[HSE12] Pt2Pd2In (Immm): computed band gap = 0.00 eV